DFT results

VBiCa2O6 (Cmc21) / r2SCAN with HSE06 band edges (remark: only lower bounds) / n type limit below conduction band: 0.93 eV
La2(SeO3)3 (lanthanum selenite) (Pnma), Zr substituting for La / HSE06 / transition level above valence band (+1/-1): 2.91 eV / transition level below conduction band (+1/-1): 2.14 eV / transition level above valence band (-1/-3): 3.93 eV / transition level below conduction band (-1/-3): 1.12 eV
Pt2CuS4 (P2/m), (001) surface plane, outermost layer half a plane of Pt, subsurface Cu, from the bulk band edges / r2SCAN / ionization energy: 5.0 eV
V2O5 (vanadium pentoxide) (C2/m), Mo substituting for vanadium / r2SCAN+rVV10 with HSE06 band edges (remark: further charges may be stable) / emission width at 300 K (hole capture at charge 0): 0.48 eV
4H-silicon carbide, O interstitial complexed with a vacant Si site / HSE06 (remark: v_Si–O_i(0) can rearrange into a lower defect; v_Si–O_i can rearrange into a lower defect) / transition level above valence band (+1/0): 0.70 eV / transition level below conduction band (+1/0): 2.44 eV / transition level above valence band (0/-1): 2.02 eV / transition level below conduction band (0/-1): 1.12 eV
double perovskite IrLuSr2O6, (10-1) surface plane, outermost layer O, subsurface O and O / r2SCAN / work function: 4.7 eV
HfO2 (Pca21), Si on Hf's site next to Sr on Hf's site / HSE06 (remark: the host may rearrange around Si_Hf–Sr_Hf(0)) / binding energy (positive if they attract) (Si_Hf(0) + Sr_Hf(0) → Si_Hf–Sr_Hf(0)): 1.75 eV
Al2C3N6 (R-3c), Mg substituting for Al / DD-RSH-CAM (remark: further charges may be stable) / transition level above valence band (0/-1): 1.12 eV / transition level below conduction band (0/-1): 4.43 eV
RuSi (ruthenium monosilicide) (Immm), (110) surface plane, outermost layer Si, subsurface 2 Ru / r2SCAN / work function: 5.0 eV
InMg2SbN4 (Pmn21), vacant N site, Wyck. 4b, frac. coords. 0.24 0.83 0.12 / DD-RSH-CAM / transition level above valence band (+3/+2): 0.16 eV / transition level below conduction band (+3/+2): 2.53 eV / transition level above valence band (+2/+1): 0.57 eV / transition level below conduction band (+2/+1): 2.12 eV / transition level above valence band (+1/0): 2.67 eV / transition level below conduction band (+1/0): 0.03 eV
rocksalt lanthanum phosphide (Fm-3m), vacant P site, at the defect's most favorable μ limit / r2SCAN+rVV10 with HSE06 band edges (remark: further charges may be stable; Its formation energy is below zero at every Fermi level, so either the crystal takes up this defect in bulk, or a competing phase that would limit it isn't listed) / formation energy with Fermi level in mid gap: -1.28 eV
HfZrO4 (Pc), La on Hf's site next to Ta on Hf's site, an ordered alloy / HSE06 (remark: some electrons of La_Hf–Ta_Hf(-5) may be the host's own; La_Hf–Ta_Hf(-5) may not be converged) / net spin moment (charge -5): 1 μB
Ta3TeI7 (P63mc) / r2SCAN+rVV10 / layer strain when freed: 0.0 % / layer spacing in the crystal: 7.01 Å / shortest contact between layers: 3.80 Å
Sr2Sb (I4/mmm), (101) surface, ending in Sr over Sb / r2SCAN+rVV10 / work function: 2.3 eV
AlCdSbTe (R3m), F substituting for Te, at the defect's most favorable μ limit / r2SCAN+rVV10 with HSE06 band edges / formation energy with Fermi level in mid gap: 1.71 eV
rhodonite (Mn4CaSi5O15), (100) surface plane, outermost layer MnO, subsurface O, from the bulk band edges / HSE06 / electron affinity: 2.1 eV
Al2Mg2S5 (P-3m1), vacant Al site / r2SCAN+rVV10 with HSE06 band edges (remark: further charges may be stable) / transition level above valence band (+1/0): 0.80 eV / transition level below conduction band (+1/0): 2.14 eV / transition level above valence band (0/-1): 0.85 eV / transition level below conduction band (0/-1): 2.08 eV / transition level above valence band (-1/-3): 1.45 eV / transition level below conduction band (-1/-3): 1.49 eV
Al4CdAs4Se (R3m), O substituting for As, 3a position (0, 0, 0.05), optimal growth conditions for forming this defect / r2SCAN with HSE06 band edges / formation energy with Fermi level in mid gap: 2.88 eV
In2O5P (P-1), vacant P site, at the defect's most favorable μ limit / r2SCAN with HSE06 band edges / formation energy with Fermi level in mid gap: 7.23 eV
orthorhombic barium carbonate (Pnma), Na substituting for Ba / r2SCAN with HSE06 band edges (remark: further charges may be stable) / transition level above valence band (0/-1): 1.77 eV / transition level below conduction band (0/-1): 4.50 eV
Bi2OSe2 (P4/nmm), (102) surface plane, outermost layer Se, subsurface Se and O / r2SCAN+rVV10 / filled surface states above valence top: 0.30 eV / empty surface states below conduction bottom: 0.29 eV / tensile surface stress averaged over directions: 1.3 N/m
ordered In0.5Ga1.5O3 (P-1), vacant Ga site, Wyckoff position 2i (0.11, 0.17, 0.71) / r2SCAN with HSE06 band edges / transition level above valence band (-2/-3): 2.72 eV / transition level below conduction band (-2/-3): 1.04 eV
PdV2C (R-3m), (10-11) surface plane, outermost layer Pd, subsurface V and, on the other side, outermost layer V, subsurface C / r2SCAN / mean surface energy: 2.43 J/m² / mean tensile surface stress averaged over directions: 1.6 N/m
zincblende zinc telluride, Zn self-interstitial / r2SCAN+rVV10 with HSE06 band edges / transition level above valence band (+2/+1): 0.94 eV / transition level below conduction band (+2/+1): 1.38 eV / transition level above valence band (+1/0): 1.19 eV / transition level below conduction band (+1/0): 1.13 eV